Task: estimate the r²SCAN+D3(BJ) result for F (fluorine) [P2_1/c, no. 14] (remark: doubtful: it relaxed to a cell whose proportions differ from the given one's by over 8%; without LO-TO splitting).
Answer: ω_max(Γ) 1015 cm-1

Task: estimate the HSE result for CaAgAl4Ge2 [R-3m, no. 166] (remark: without LO-TO splitting).
Answer: ω_max(Γ) 308 cm-1